At the DFT (PBEsol) level, the (001) surface of rutile-type ZrO2 [P42/mnm] (film thickness 4.8 Å) shows a γ_surf of 2.2 J/m2. Measurements on ZrO2 (amorphous) find a mean surface energy of 0.5 J/m² (surface in air, drop solution calorimetry).
At the SevenNet-0 (machine-learned potential) level, the (110) surface of rock-salt HfN [Fm-3m] (4.8 Å film) shows a γ_surf of 2.3 J/m2.
According to DFT (PBEsol), the (100) surface of Ruddlesden–Popper KLaTiO4 (film thickness 9.5 Å) has a γ_surf of 0.9 J/m2.
According to PBEsol+D3(BJ), the (110) surface of zinc-blende InP (film thickness 12.5 Å) (remark: doubtful: it includes the strain energy of another functional's geometry) has a γ_surf of 0.9 J/m2. When it is measured, the surface energy is 0.86 J/m² ((110) face, fracture surface energy).
At the PET-OMat-S+D3(BJ) (machine-learned potential) level, the (010) surface of Al6P2As3Sb [Cm] (film thickness 18.2 Å) shows a γ_surf of 0.9 J/m2.
At the DFT-LDA level, the (001) surface of MgPb [Pmma] (film thickness 16.0 Å) (remark: doubtful: it includes the strain energy of another functional's geometry) shows a γ_surf of 0.6 J/m2.
At the BLYP level, the (100) surface of HfGeO4 [Cmmm] (film thickness 13.2 Å) (remark: doubtful: it includes the strain energy of another functional's geometry) shows a γ_surf of 0.6 J/m2.
At the PET-MAD-S 1.6 (machine-learned potential) level, the (010) surface of W2Si3Ge [Amm2] (film thickness 9.2 Å) shows a γ_surf of 2.0 J/m2.
According to optB88-vdW, the (001) surface of bcc Fe [Im-3m] (5.6 Å film) (remark: doubtful: it includes the strain energy of another functional's geometry) has a γ_surf of 2.8 J/m2. In experiments on Fe (Im-3m), the mean surface energy is 1.95 J/m² (in ultra high vacuum or helium).
At the r2SCAN meta-GGA level, the (10-10) surface of InGaAlAs3 [P63mc] (film thickness 7.1 Å) shows a γ_surf of 0.6 J/m2.
According to PET-OMat-S (machine-learned potential), the (11-20) surface of In3GaP4 [R3m] (film thickness 10.2 Å) has a γ_surf of 0.6 J/m2.
According to r2SCAN meta-GGA, the (010) surface of WZrSi2 [Pmc21] (film thickness 5.0 Å) has a γ_surf of 1.8 J/m2.
According to r2SCAN meta-GGA, the (001) surface of YB12 [Fm-3m] (film thickness 3.7 Å) (remark: doubtful: it includes the strain energy of another functional's geometry) has a γ_surf of 3.7 J/m2.
According to PET-OMAD-S (machine-learned potential), the (11-20) surface of Si2CGe [P3m1] (film thickness 3.4 Å) has a γ_surf of 0.6 J/m2.
According to PET-OMat-S (machine-learned potential), the (010) surface of PdNiGeSi [P21/m] (3.4 Å film) has a γ_surf of 1.0 J/m2.
According to SevenNet-l3i5 (machine-learned potential), the (010) surface of orthorhombic Mo2NiB2 (film thickness 9.0 Å) has a γ_surf of 3.1 J/m2.
At the DFT (PBE) level, the (001) surface of HfPdSi [Pnma] (3.8 Å film) shows a γ_surf of 2.1 J/m2.
At the MACE-MPA-0 (machine-learned potential) level, the (111) surface of FeSi2 [Fm-3m] (15.6 Å film) shows a γ_surf of 1.2 J/m2.
According to r2SCAN meta-GGA, the (100) surface of SrCu2Sb2 [P4/nmm] (film thickness 6.8 Å) has a γ_surf of 0.6 J/m2.
According to SevenNet-l3i5 (machine-learned potential), the (010) surface of TaNbO5 [Cm] (film thickness 7.7 Å) has a γ_surf of 0.6 J/m2.
At the DFT (PBEsol) level, the (11-20) surface of InScZnO4 [R3m] (film thickness 5.1 Å) shows a γ_surf of 1.2 J/m2.
At the r2SCAN meta-GGA level, the (0001) surface of Mn3Pt [P63/mmc] (7.9 Å film) (remark: doubtful) shows a γ_surf of 2.7 J/m2.
According to DFT-LDA, the (11-20) surface of In2Ga3P5 [R3m] (film thickness 7.9 Å) (remark: doubtful: it includes the strain energy of another functional's geometry) has a γ_surf of 0.8 J/m2.
At the r2SCAN meta-GGA level, the (010) surface of BaAg2TiS4 [I222] (film thickness 10.5 Å) shows a γ_surf of 0.3 J/m2.